{"formula": "Ca3Rh8In", "sg": "Cm", "xc": "rev-vdW-DF2", "density of states within about 0.4 eV of the Fermi energy [states/eV per atom]": 1.095}
{"formula": "La5Pb3S", "sg": "#193", "case": "neutral vacant Pb site, 36-atom cell", "xc": "DFT-PBEsol", "density of states within about 0.4 eV of the Fermi energy [states/eV per atom]": 0.885}
{"formula": "MnFeSi2", "sg": "#225", "case": "Ni-on-Mn substitution, 1 in 8", "xc": "DFT-PBEsol", "density of states within about 0.4 eV of the Fermi energy [states/eV per atom]": 0.662}
{"formula": "Pd4Au", "sg": "Immm", "case": "neutral Pd vacancy (next to 1 Au and 11 Pd), 35-atom cell", "xc": "DFT-HSE06", "density of states within about 0.4 eV of the Fermi energy [states/eV per atom]": 1.010}
{"formula": "In3Cu2Co2Sb3", "sg": "#156", "xc": "r²SCAN-L", "density of states within about 0.4 eV of the Fermi energy [states/eV per atom]": 0.474}
{"formula": "HfTi3C2", "sg": "P-3m1", "case": "neutral C vacancy (next to 2 Hf and 4 Ti), 36-atom cell", "xc": "r²SCAN+SOC", "density of states within about 0.4 eV of the Fermi energy [states/eV per atom]": 0.791}
{"formula": "PdAl", "sg": "P213", "case": "Sn substituting for Al, 1 in 16", "xc": "vdW-DF-cx", "density of states within about 0.4 eV of the Fermi energy [states/eV per atom]": 0.229}
{"formula": "Zr2Pd3Te10", "sg": "#2", "case": "neutral vacant Zr site, 30-atom cell", "xc": "r²SCAN+rVV10", "density of states within about 0.4 eV of the Fermi energy [states/eV per atom]": 0.445}
{"formula": "HfSnS3Te", "sg": "Cm", "xc": "HISS", "density of states within about 0.4 eV of the Fermi energy [states/eV per atom]": 0.023}
{"formula": "TiBr2I", "sg": "Ama2", "case": "neutral Ti vacancy, 32-atom cell", "xc": "r²SCAN+D3(BJ)", "density of states within about 0.4 eV of the Fermi energy [states/eV per atom]": 0.373, "spin polarization P close to the Fermi level [%]": 14.96, "largest local spin magnetic moment μ_spin [μB]": 0.473}
{"formula": "ZrCu2Sn", "sg": "P63/mmc", "case": "neutral H interstitial, 32-atom cell", "xc": "SOGGA", "density of states within about 0.4 eV of the Fermi energy [states/eV per atom]": 0.371}
{"formula": "NbSnS3Se", "sg": "P3m1", "case": "Sb substituting for Sn (next to 6 S), 1 in 6", "xc": "r²SCAN+rVV10", "density of states within about 0.4 eV of the Fermi energy [states/eV per atom]": 0.394}
{"formula": "ScTiO", "sg": "#129", "case": "Sn-on-Ti substitution, 1 in 8", "xc": "HSE12+SOC", "density of states within about 0.4 eV of the Fermi energy [states/eV per atom]": 0.318}
{"formula": "Ni2CuIn2", "sg": "#164", "xc": "DFT-r2SCAN", "density of states within about 0.4 eV of the Fermi energy [states/eV per atom]": 0.572}
{"formula": "VW7", "sg": "#123", "case": "neutral vacant W site (site 2 of 4), 32-atom cell", "xc": "BEEF-vdW", "density of states within about 0.4 eV of the Fermi energy [states/eV per atom]": 0.516}
{"formula": "Mg14ZrAl", "sg": "#38", "case": "Ag-on-Mg substitution (site 5 of 7), 1 in 28", "xc": "DFT-PBEsol", "density of states within about 0.4 eV of the Fermi energy [states/eV per atom]": 0.454}